{"compound": "tetragonal Gd8O8S3Te", "space_group": "P4/mmm", "method": "PBE+U", "total magnetic moment per atom [μB per atom]": 0.00}